Simulation summary

Within r²SCAN+U, a V_O× center in Pb5HfTi4O15 (space group Cm, No. 8) (in the oxygen-rich limit) is found to have a formation enthalpy of 5.41 eV.

Within DFT (r2SCAN), a V_Ge× center in GeSi2O6 (space group C2, No. 5) (in the germanium-rich limit) is found to have a formation enthalpy of 9.10 eV.

A neutral Ni vacancy in Cs2NiO2 (space group I4/mmm) (Ni-rich) was studied in r²SCAN+U, where its formation enthalpy equals 2.18 eV.

Within DFT (r2SCAN), a neutral N vacancy in Y4TiN4 (space group R-3m) (N-rich) is found to have a formation enthalpy of 3.28 eV.

A V_N× center in ScTi4N6 (space group C2/m, No. 12) (in the nitrogen-rich limit) was studied in DFT (r2SCAN), where its formation enthalpy equals 2.62 eV.

A V_Al× center in zinc aluminum telluride (space group I-42m, No. 121) (in the aluminum-rich limit) was studied in r²SCAN+rVV10, where its formation enthalpy equals 3.54 eV.

A V_C× center in HfNb5C6 (space group C2/m, No. 12) (in the carbon-rich limit) was studied in DFT (r2SCAN), where its formation enthalpy equals 0.18 eV.

A V_Al× center in Ca4Al6O12S (space group I-43m, No. 217) (in the aluminum-rich limit) was studied in DFT (r2SCAN), where its formation enthalpy equals 13.17 eV.